First-principles data

[r²SCAN, with a whole hole] La(CN₂)F (space group #63), element: F, hole: whole: first inflection point of the F K-edge with a full core hole = 686.1 eV, position of the first F K-edge XANES peak (full core hole) = 686.6 eV, absorption cross-section at the first F K-edge peak with a full core hole = 0.390 Mb, F K-edge XANES main peak position with a full core hole = 688.1 eV